Q: What does HSE06 give for Cd5SSe2Te2 (space group R3m) (with the lattice vectors of Hg5SSe2Te2)?
A: The computed smallest direct gap is 0.972 eV.

Q: What does SevenNet-0 (machine-learned potential) give for NiSnIn (space group Imma)?
A: The energy of formation is -0.12 eV per atom.

Task: estimate the PBEsol result for ZnRh3 (space group P-6m2).
Answer: volume 13.5 Å³ per atom

Q: What does PBEsol give for CdGeAsSb (space group Cc) ((100)-plane biaxial strain: +2%)?
A: The lattice constant a is 8.683 Å, the lattice constant b is 8.877 Å, the lattice constant c is 7.389 Å, the density is 5.545 g/cm³, the mean distance to the nearest neighbour is 2.567 Å and the shortest distance from Ge to its first shell of neighbours is 2.490 Å.

Task: estimate the EV93 result for KH2I (space group Pmmn).
Answer: mean electron mass 0.57 electron masses

Task: estimate the PBEsol result for Cs2Li2ZrSe4 (space group C222).
Answer: static permittivity 9.0

Task: estimate the r2SCAN result for Sr2Au2NiO2Se2 (space group I4/mmm).
Answer: density of states within about 0.2 eV of the Fermi level 0.152 states/eV per atom and spin polarisation near the Fermi level -60.80 %

Q: What does PBEsol give for Ag2SeI4 (space group I4/m)?
A: The lowest optical phonon at the zone centre (negative if imaginary) is 34.46 cm⁻¹, the mean electronic relative permittivity is 7.723 and the long-wavelength refractive index (mean over directions) is 2.779.